Calculated properties

orthorhombic NdS3Yb (Cmcm, no. 63) / DFT (r2SCAN) / magnitude of the Yb spin magnetic moment with spin-orbit coupling, excluding Nd 4f moments: 0.63 μ_B